{"compound": "RbNiPaTe₃", "space_group": "P2₁/m", "method": "r2SCAN+rVV10", "local magnetic moment on Ni [μB]": -0.22, "local magnetic moment on Pa [μB]": 0.30}
{"compound": "CsCuNiF₅", "space_group": "Imma", "method": "r2SCAN+U", "local magnetic moment on Cu [μB]": -0.75, "local magnetic moment on Ni [μB]": 1.74}